When a (10-11) slab of Li<sub>2</sub>TeF<sub>6</sub> (P-31m) (thickness t = 9.6 Å) is calculated with HSE06 hybrid DFT, the electron affinity (EA) is 2.58 eV.
When a sheet of In2Ga2Se5Te (Cm) (1 layer) is calculated with PBEsol+D3 (remark: doubtful), the electron affinity (EA) is 5.02 eV.
When a (11-20) slab of ordered Ga<sub>0.4</sub>Al<sub>0.6</sub>P<sub>0.2</sub>As<sub>0.8</sub> (R3m) (thickness t = 6.0 Å) is calculated with HISS, the electron affinity (EA) is 4.82 eV.
We ran HSE06 hybrid DFT on a (11-20) slab of NaCuBrI (P3m1) (thickness t = 8.7 Å) and found that its electron affinity (EA) is 2.32 eV.
We ran BEEF-vdW on an atomically thin sheet of magnesium cobalt bromide (Mg<sub>2</sub>CoBr<sub>6</sub>) (P-31m) (2 monolayers) and found that its electron affinity (EA) is 5.99 eV.
We ran HISS on a (100) slab of NaAg<sub>2</sub>AsO<sub>4</sub> (I-42m) (thickness t = 4.9 Å) and found that its electron affinity (EA) is 3.14 eV.
When a (100) slab of Ag<sub>2</sub>SnS<sub>2</sub>Te (Cmc2<sub>1</sub>) (thickness t = 6.1 Å) is calculated with DFT-LDA, the electron affinity (EA) is 4.29 eV.
When an atomically thin sheet of uranyl fluoride (R-3m) (number of layers: 1) is calculated with rVV10, the electron affinity (EA) is 6.78 eV.
We ran r2SCAN+SOC on a (11-20) slab of magnesium lead fluoride (MgPbF<sub>6</sub>) (R-3) (thickness t = 13.3 Å) and found that its electron affinity (EA) is 6.39 eV.
We ran DFT-LDA on a 2D sheet of Sb₂SSeTe (C2/m) (number of layers: 2) and found that its electron affinity (EA) is 4.88 eV.
We ran N12-SX on a (110) slab of ordered ZnSe<sub>0.5</sub>Te<sub>0.5</sub> (I-42d) (thickness t = 10.4 Å) and found that its electron affinity (EA) is 3.11 eV.
When a (100) slab of Cs<sub>2</sub>SnBr<sub>4</sub>I<sub>2</sub> (I4/mmm) (thickness t = 4.0 Å) is calculated with HISS, the electron affinity (EA) is 4.29 eV.
We ran HISS on an atomically thin sheet of chromium disulfide (R3m) (2 monolayers) and found that its electron affinity (EA) is 5.39 eV.
When an atomically thin sheet of silicon arsenide is calculated with WC, the electron affinity (EA) is 3.79 eV.
When the (11-20) surface of Pb2Cd2SnSe5 (R-3m) (6.3 Å film) is calculated with TASK, the electron affinity (EA) is 3.78 eV.
We ran DFT-LDA on an atomically thin sheet of YHBrI (P6<sub>3</sub>mc) (2 monolayers) (remark: doubtful) and found that its electron affinity (EA) is 2.95 eV.